DFT results

MoSi2 (I4/mmm, No. 139), cleavage through a sheet of Sb on Si sites in the (001) plane, C11b structure with 2.44 Sb atoms per nm² (equivalently 1 per 4 2D primitive cells), neutral cell, separation between planes 1.33 Å apart, both cleavage faces terminated by Si by r²SCAN => traction (at a rigid opening of 0.25 Å) 24.0 GPa, traction (at a rigid opening of 0.45 Å) 30.5 GPa, traction (at a rigid opening of 0.57 Å) 31.3 GPa, traction (at a rigid opening of 0.65 Å) 31.0 GPa, traction (at a rigid opening of 0.9 Å) 27.0 GPa, traction (at a rigid opening of 1.4 Å) 13.8 GPa
TaN (P-6m2, No. 187), cleavage through a sheet of V on Ta sites in the (10-10) plane, WC-type structure, 2.95 V per nm² or 1 per 4 primitive surface cells, neutral cell, cleaved between planes 1.70 Å apart, N-terminated on one side and Ta-terminated on the other by r²SCAN (remark: r2SCAN probably overstates the clean faces' magnetism) => traction (at a rigid opening of 2.2 Å) 4.04 GPa
TiC (Fm-3m, No. 225), cleavage on the (211) plane, cleavage plane bisecting an atomic layer, C and Ti terminations on the two sides by r²SCAN (remark: r2SCAN probably overstates the clean faces' magnetism; this cut was chosen for its relaxed work, and a flat one may break fewer bonds) => traction (at a rigid opening of 1.05 Å) 55.9 GPa, traction (at a rigid opening of 1.4 Å) 41.7 GPa, traction (at a rigid opening of 1.9 Å) 21.9 GPa, traction (at a rigid opening of 2.6 Å) 6.76 GPa, traction (at a rigid opening of 3.6 Å) 1.78 GPa
Mo (Im-3m, No. 229), cleavage through a sheet of interstitial H in the (100) plane, 5.03 H atoms/nm² (1 per 2 primitive surface cells), charge-neutral supercell, cleaved between atomic layers 1.58 Å apart by r²SCAN (remark: r2SCAN probably overstates the clean faces' magnetism) => traction (at a rigid opening of 0.25 Å) 25.1 GPa, traction (at a rigid opening of 0.45 Å) 34.1 GPa, traction (at a rigid opening of 0.65 Å) 36.8 GPa, traction (at a rigid opening of 0.9 Å) 35.1 GPa, traction (at a rigid opening of 1.4 Å) 25.2 GPa, traction (at a rigid opening of 2.2 Å) 10.4 GPa
GaN (P63mc), cleavage through a sheet of interstitial O in the (10-10) plane, wurtzite structure, 1.51 O per nm² or 1 per 4 primitive cells of the plane, neutral cell, cut between atomic planes 1.84 Å apart, with Ga and N outermost on both sides by r²SCAN => traction (at a rigid opening of 0.25 Å) 30.7 GPa, traction (at a rigid opening of 0.45 Å) 35.0 GPa, traction (at a rigid opening of 0.65 Å) 32.4 GPa, traction (at a rigid opening of 0.9 Å) 26.0 GPa, traction (at a rigid opening of 1.4 Å) 13.6 GPa, traction (at a rigid opening of 2.2 Å) 4.18 GPa
Mo2C (Pbcn, No. 60), cleavage on the (100) plane, ζ-Fe2N structure, a < c < b, split atomic plane distributed over both halves, C outermost on each face by r²SCAN (remark: this cut was chosen for its relaxed work, and a flat one may break fewer bonds) => traction (at a rigid opening of 1.4 Å) 27.8 GPa, traction (at a rigid opening of 1.9 Å) 13.0 GPa, traction (at a rigid opening of 2.6 Å) 3.89 GPa, traction (at a rigid opening of 3.6 Å) 0.85 GPa
Mg (P63/mmc, No. 194), cleavage on the (11-20) plane, cleaved between atomic layers spaced 1.59 Å apart by r²SCAN => traction (at a rigid opening of 0.15 Å) 3.49 GPa, traction (at a rigid opening of 0.3 Å) 5.85 GPa, traction (at a rigid opening of 0.45 Å) 7.35 GPa, traction (at a rigid opening of 0.6 Å) 8.18 GPa, traction (at a rigid opening of 0.8 Å) 8.44 GPa, traction (at a rigid opening of 1.05 Å) 8.06 GPa